Calculated properties

compound  space group  case  method  result
SiSe  P21/c  -  r2SCAN  density 3.46 g/cm³; energy above competing phases 53 meV/atom; cohesive energy 3.94 eV/atom
PtCu6  R-3  -  r2SCAN  density 11.33 g/cm³; energy above competing phases 16 meV/atom; cohesive energy 4.23 eV/atom; states at Fermi level 0.31 per eV per atom
Ni3Pt4Sn  I4/mmm  -  r2SCAN  density 15.76 g/cm³; energy above competing phases 27 meV/atom; cohesive energy 5.22 eV/atom; states at Fermi level 0.79 per eV per atom
Na7Sr8Mn8CoH48  P1  -  r2SCAN  density 2.91 g/cm³; energy above competing phases 40 meV/atom; cohesive energy 2.61 eV/atom
Pb3TeO6  C2/c  -  r2SCAN+rVV10  density 9.23 g/cm³; cohesive energy 4.19 eV/atom
Ba7PbW8O32  I-4  -  B3LYP  density 6.29 g/cm³; energy above competing phases 2 meV/atom
Y16Hf4N21  P-4  no spin  r2SCAN  density 7.00 g/cm³; cohesive energy 6.54 eV/atom; states at Fermi level 0.07 per eV per atom
Zn2GaO2N  P63mc  -  r2SCAN  density 5.86 g/cm³; energy above competing phases 4 meV/atom; cohesive energy 4.02 eV/atom